* Ni2Pt2GeSi3 (Pm), -1.6% uniaxial strain along [010]: r²SCAN (remark: doubtful: the k-mesh, or the interpolation on it, may be too coarse) density of states within about 0.2 eV of the Fermi energy 0.277 states/eV per atom
* As5 Ga6 P1 (P3m1, #156): PBE0 calculated band gap 2.15 eV
* Ga4 S1 Se2 Te1 (P3m1, #156), -4.5% biaxial strain parallel to (0001), zero out-of-plane strain: r²SCAN calculated band gap 0.36 eV
* D022 niobium trialuminide: MACE-MPA-0 (machine-learned potential) (remark: without LO-TO splitting) highest optical phonon frequency at Γ 363 cm-1